First-principles data

- tetragonal Sc3Ti4WN8 (I4/mmm, no. 139): r²SCAN shear modulus 185 GPa, Young's modulus 454 GPa